First-principles data

| compound | theory | remark | log10(k$_1$/s⁻¹), forward step, T = 200 °C | log10(k$_1$/s⁻¹), forward step, T = 300 °C | log10(k$_1$/s⁻¹), forward step, T = 400 °C | log10(k$_{rev}$/s⁻¹) at 300 °C, per site at unit coverages |
|---|---|---|---|---|---|---|
| reaction Zr(CH3NCH2)(N(CH3)2)3* → Zr(N(CH3)2)3* + CH3NCH2* on Si-terminated ZrSi2(021) (axes c < a < b) | harmonic transition-state theory on optB88-vdW//rev-vdW-DF2 | the same calculation in rev-vdW-DF2 missed its lab check on barriers | 0.9 | 3.1 | 4.7 | 3.9 |